{"formula": "trigonal Pr12In5As9", "sg": "P31m", "xc": "r2SCAN+rVV10", "theoretical density [g/cm³]": 6.65, "Fermi-level density of states [per eV per atom]": 0.424}
{"formula": "monoclinic ordered HfTe0.5S1.5", "sg": "C2/m", "xc": "r2SCAN+rVV10", "shear modulus [GPa]": 21, "Young's modulus (Y) [GPa]": 50}
{"formula": "monoclinic CaLaNiTaO6(010) surface", "sg": "Pc", "case": "against: GaAs", "xc": "band alignment (HSE06, as a correction to r2SCAN+U)", "remark": "about 0.4 eV more on a face of like energy", "HSE06 valence band offset (hole barrier) from GaAs [eV]": 1.77}
{"formula": "cubic Zr3Pd3Sb4", "sg": "I-43d", "xc": "r2SCAN meta-GGA", "volume [Å3/atom]": 20.9}